* Mg3Zn4S6Se (No. 1): HSE06 computed maximum gap around the Fermi energy 3.492 eV, computed ε(lowest unoccupied) − ε(highest occupied) 3.492 eV
* Al5InP3As3 (No. 8): PBE computed maximum gap around the Fermi energy 1.276 eV, computed ε(lowest unoccupied) − ε(highest occupied) 1.276 eV
* Ti3GeO8 (No. 10), neutral vacant titanium site (site 1 of 2), 48-atom supercell: HSE06 computed maximum gap around the Fermi energy 2.072 eV, computed ε(lowest unoccupied) − ε(highest occupied) 0.061 eV, M_tot per cell 4 μ_B, largest atomic spin magnetic moment 0.750 μ_B
* ordered SnS1.5Se0.5 (No. 44): HSE06@PBE computed maximum gap around the Fermi energy 1.472 eV, computed ε(lowest unoccupied) − ε(highest occupied) 1.472 eV